Calculated properties

δ-AuSn, biaxial ε_∥ = -2.4%, (0001) plane
functional: r²SCAN+D3(BJ)
density of states within about 0.2 eV of the Fermi energy: 0.328 states/eV per atom
⟨v_F⟩: 11.65 10⁵ m/s
⟨σ_∥⟩ (tension positive): -4.293 GPa

V₂CSb (P6₃/mmc)
functional: HSE06
density of states within about 0.2 eV of the Fermi energy: 0.593 states/eV per atom

NbRuIrCo (Pmmm), +0.8% biaxial strain in the (001) plane
functional: WC
density of states within about 0.2 eV of the Fermi energy: 0.861 states/eV per atom
⟨v_F⟩: 4.030 10⁵ m/s

Mg2AlSi (Amm2), on the lattice of Mg2GaSi
functional: LDA
density of states within about 0.2 eV of the Fermi energy: 0.253 states/eV per atom
⟨v_F⟩: 8.070 10⁵ m/s

Ti3NbNi2 (Fmm2)
functional: r²SCAN
density of states within about 0.2 eV of the Fermi energy: 1.068 states/eV per atom

GeSiC (P3m1), 6 GPa
functional: PBEsol
density of states within about 0.2 eV of the Fermi energy: 0.215 states/eV per atom
direction-averaged Drude plasma frequency: 5.163 eV
in-plane Drude plasma frequency: 5.377 eV
c-axis Drude plasma frequency: 4.705 eV
direction-averaged ρλ: 15.38 10⁻¹⁶ Ω m²
(ρλ)_ab: 14.68 10⁻¹⁶ Ω m²

Ti₃Pt₅ (P4/mmm)
functional: PBEsol
density of states within about 0.2 eV of the Fermi energy: 0.477 states/eV per atom

BaPtAs₂ (Cmcm)
functional: HSE06
density of states within about 0.2 eV of the Fermi energy: 0.253 states/eV per atom

Y₂GaSi₂ (P4/mbm)
functional: HISS
remark: doubtful: the k-mesh, or the interpolation on it, may be too coarse
density of states within about 0.2 eV of the Fermi energy: 0.293 states/eV per atom

Ga₄PBi₃ (R3m)
functional: PBEsol
density of states within about 0.2 eV of the Fermi energy: 0.115 states/eV per atom

CaPtGe (Imm2), 4.5 GPa
functional: HSE06
density of states within about 0.2 eV of the Fermi energy: 0.296 states/eV per atom

BiCuO₄ (Cmmm), biaxial ε_∥ = -1%, (001) plane
functional: PBEsol
density of states within about 0.2 eV of the Fermi energy: 0.385 states/eV per atom
energy relative to the unstrained structure: 1.690 meV per atom
⟨σ_∥⟩ (tension positive): -2.368 GPa

In₅Ge (Cmmm), constrained to the In₅Sn lattice
functional: r²SCAN
density of states within about 0.2 eV of the Fermi energy: 0.472 states/eV per atom

InSn (P-1)
functional: WC
density of states within about 0.2 eV of the Fermi energy: 0.484 states/eV per atom
⟨v_F⟩: 12.64 10⁵ m/s
direction-averaged Drude plasma frequency: 9.757 eV
direction-averaged ρλ: 7.497 10⁻¹⁶ Ω m²

PtPbBiO₆ (P312), biaxial ε_∥ = +1.2%, (0001) plane
functional: vdW-DF3-opt2
density of states within about 0.2 eV of the Fermi energy: 0.374 states/eV per atom
energy relative to the unstrained structure: 2.382 meV per atom
⟨σ_∥⟩ (tension positive): 2.332 GPa

NbAu (P2₁/m)
functional: HSE06
density of states within about 0.2 eV of the Fermi energy: 0.622 states/eV per atom
⟨v_F⟩: 5.224 10⁵ m/s

Hf3Rh (Fm-3m)
functional: r²SCAN
density of states within about 0.2 eV of the Fermi energy: 1.220 states/eV per atom
⟨v_F⟩: 3.902 10⁵ m/s
direction-averaged Drude plasma frequency: 5.681 eV
direction-averaged ρλ: 7.111 10⁻¹⁶ Ω m²

CrB-type NiB, uniaxial [010] strain of -4.5%, laterally clamped
functional: HISS
density of states within about 0.2 eV of the Fermi energy: 0.166 states/eV per atom
⟨v_F⟩: 7.338 10⁵ m/s
energy relative to the unstrained structure: 29.57 meV per atom
uniaxial stress (+ tensile, − compressive): -28.98 GPa

Ti₄PtAg (Cmmm)
functional: WC
density of states within about 0.2 eV of the Fermi energy: 0.791 states/eV per atom

Sc₂TiNbGe₂ (P-4m2)
functional: PBEsol
density of states within about 0.2 eV of the Fermi energy: 0.879 states/eV per atom

TaNbAu₂ (P4/mmm)
functional: r²SCAN
remark: doubtful
density of states within about 0.2 eV of the Fermi energy: 0.631 states/eV per atom
⟨v_F⟩: 4.933 10⁵ m/s

ScCo4Zn (F-43m)
functional: PBEsol+SOC
density of states within about 0.2 eV of the Fermi energy: 1.288 states/eV per atom
largest local magnetic moment (spin contribution): 1.278 Bohr magnetons
maximum absolute local orbital moment: 0.108 Bohr magnetons

WTi2SiC4 (P3m1)
functional: r²SCAN+SOC
density of states within about 0.2 eV of the Fermi energy: 0.276 states/eV per atom

TiNbSe₄ (P2/m), biaxial ε_∥ = +2%, (001) plane
functional: GFN1-xTB (tight binding)
remark: doubtful: it relaxed to a cell whose proportions differ from the given one's by over 8%
density of states within about 0.2 eV of the Fermi energy: 1.462 states/eV per atom
energy relative to the unstrained structure: 3.734 meV per atom
⟨σ_∥⟩ (tension positive): 1.392 GPa